Within HSEsol, Mn3SnC in R-3m is found to have a magnetic moment of 0.05 Bohr magnetons per atom. Measurements on Mn3SnC (perovskite, Pm-3m) find a saturation moment per atom of 0.42 μB (ferromagnetic, per Mn atom). Within GGA-PBEsol, MnZn in Pm-3m, #221 (-1% biaxial strain parallel to (110)) is found to have a magnetic moment of 1.38 Bohr magnetons per atom. La2RuAlO6 in I4/m (+1% biaxial strain in the (001) plane) was studied in GGA-PBE, where its magnetic moment equals 0.10 Bohr magnetons per atom. W₂MoReS₈ in P-6m2, #187 (shear strain of +4.5% between the [1-100] and [0001] directions) was studied in r²SCAN, where its magnetic moment equals 0.07 Bohr magnetons per atom. Within LDA, MnTe in P6₃/mmc, #194 (uniaxially strained by +2% along [11-20], zero transverse strain) (remark: not the ground state) is found to have a magnetic moment of 1.76 Bohr magnetons per atom. Within WC, FePtAuNi in Pmmm, #47 is found to have a magnetic moment of 0.00 Bohr magnetons per atom. Sr2HfRuO6 in C2/m (+4.5% biaxial strain in the (001) plane) was studied in vdW-DF-cx, where its magnetic moment equals 0.20 Bohr magnetons per atom. CuH₄CoO₄ in P-1, #2 was studied in rVV10, where its magnetic moment equals 0.40 Bohr magnetons per atom. VMoN₂ in P4/mmm, #123 (constrained to the TiMoN₂ lattice) was studied in GGA-PBE, where its magnetic moment equals 0.13 Bohr magnetons per atom. rocksalt TbAs (-0.75% biaxial strain parallel to (001)) was studied in SCAN, where its magnetic moment equals 3.00 Bohr magnetons per atom. Within optB88-vdW, LiMgZnMn₃O₈ in R3m, #160 (-2.25% biaxial strain parallel to (0001)) is found to have a magnetic moment of 0.57 Bohr magnetons per atom. Within GGA-PBE, FeAlNAs in P3m1, #156 (remark: not the ground state) is found to have a magnetic moment of 0.92 Bohr magnetons per atom. AuInCr4Se8 in F-43m was studied in r²SCAN, where its magnetic moment equals 0.86 Bohr magnetons per atom. Within LDA, CrZrN₂ in P4/mmm, #123 is found to have a magnetic moment of 0.71 Bohr magnetons per atom. CrTiWN₃ in P-3m1, #164 was studied in WC, where its magnetic moment equals 0.34 Bohr magnetons per atom. Within r²SCAN, CrCTe in Pmn2₁, #31 (+2% biaxial strain parallel to (010)) is found to have a magnetic moment of 0.74 Bohr magnetons per atom. CaCuV₄O₁₂ in P-1, #2 (-1.5% biaxial strain parallel to (001)) was studied in LDA, where its magnetic moment equals 0.00 Bohr magnetons per atom. Within HSE06, Ca₂Cr₂O₅ in Pbam, #55 ((001)-plane biaxial strain: +2%, cell clamped out of plane) (remark: not the ground state) is found to have a magnetic moment of 0.67 Bohr magnetons per atom. Within r²SCAN, Fe4Co3Ni in I4/mmm is found to have a magnetic moment of 2.31 Bohr magnetons per atom. Fe₁₃Co₃ in P4/mmm, #123 was studied in r²SCAN, where its magnetic moment equals 2.49 Bohr magnetons per atom. fcc Ni was studied in LDA, where its magnetic moment equals 0.59 Bohr magnetons per atom. Experiment gives it a saturation moment per atom of 0.61 μB (fcc). Within GGA-PBE, CoGe₂ in P-3m1, #164 is found to have a magnetic moment of 0.10 Bohr magnetons per atom. V2Ag5O6 in P-31m was studied in r²SCAN, where its magnetic moment equals 0.14 Bohr magnetons per atom. Co₄MgGe in P-6m2, #187 was studied in GGA-PBE (remark: doubtful), where its magnetic moment equals 0.71 Bohr magnetons per atom.